Calculations on Bi2Ni3Se2 (R-3m, No. 166) with r2SCAN yield a worst-axis resistivity scaling figure of merit ρ_0 × λ of 15.3 ×10⁻¹⁶ Ω m².
With r2SCAN, we obtain for Na3Sc2IrO6 (C2/m) a DOS effective mass m_d* of the conduction band of 7.7 mₑ, a CB effective density of states at 300 K of 5.4e+20 per cm³, an energy separation to the next conduction band of 0.02 eV, a hole effective mass m_h* of 4.4 mₑ, a m*_DOS,h of 6.3 mₑ and an effective valence band density of states (300 K) of 4e+20 per cm³.
Calculations on Cs3(HPO4)(H2PO4) (Cm) with r2SCAN shifted to the HSE06 gap yield a direct optical absorption onset E_onset at 1 μm⁻¹ of 7.75 eV, a calculated absorption onset energy minus bandgap of 1.19 eV, a direct optical absorption onset E_onset at 10 μm⁻¹ of 8.34 eV, a direct absorption coefficient at 589 nm of 0.00 per μm and an ideal solar cell efficiency for a 0.5 μm thick absorber with direct absorption only of 0.0 %.
With r2SCAN, we obtain for A15 SnTa3 a small-sphere absorption in water over the 400–700 nm range of 12 μm²/μm³ and a small-sphere absorption in water over the 700–1350 nm range of 4.5 μm²/μm³.
With r2SCAN, we obtain for CuYCaS3 (Cmcm, No. 63) a V_zz at the Cu nucleus of 1.25 ×10²¹ V/m², a copper electric field gradient (EFG) asymmetry parameter of 0.50, a magnitude of C_Q(Cu) of 6.63 MHz and a highest NQR transition frequency for Cu of 3.46 MHz.
With r2SCAN+rVV10, we obtain for Cs2Rb2CdP2 (R-3m) a modulus of rigidity of 6.3 GPa, a Young modulus of 16.6 GPa, a Poisson's ratio ν of 0.33, a mass per unit volume of 3.45 g/cm³, a bulk modulus B of 15.8 GPa and a universal anisotropy factor A_U of 1.3.
With r2SCAN, we obtain for Pd2NbTi3 (P4/mmm, No. 123) an electronic density of states at the Fermi level N(E_F) of 1.16 per eV per atom.
With r2SCAN, we obtain for Er2Si2O7 (C2/m) an effective mass of holes in the [10−1] direction of 1.8 mₑ, a hole effective mass along a direction 20° from [101] of 5.6 mₑ and a m*_h,b of 5.8 mₑ.
Calculations on Ca3SnSi2O9 (P21/c) with r2SCAN yield a stiffness coefficient c44 of 62.1 GPa, a stiffness coefficient c55 of 61.6 GPa, a stiffness coefficient c66 of 61.3 GPa, a stiffness coefficient c15 of 14.9 GPa, a stiffness coefficient c25 of -5.2 GPa and a stiffness coefficient c35 of 1.1 GPa.
Calculations on Ir2NiYB (P4/mmm, No. 123) with r2SCAN yield a total DOS at the Fermi energy calculated with SOC of 0.15 per eV per atom and a SOC-corrected cohesive energy of 6.15 eV atom⁻¹.
Calculations on C4H6FeO6 (P212121, No. 19) with r2SCAN+U+rVV10 yield a mean Bader charge on iron atoms of 1.55 e, a mean Bader charge on hydrogen atoms of 0.36 e, a mean Bader charge on carbon atoms of 0.98 e and a mean Bader charge on oxygen atoms of -1.27 e.
Calculations on Sn6AuPd8 (R-3, No. 148) with r2SCAN yield a 5p-projected electron count per Sn site in the occupied bands of 2.5 and a normalized first moment of the occupied Sn 5p projected density of states about E_F of -3.47 eV.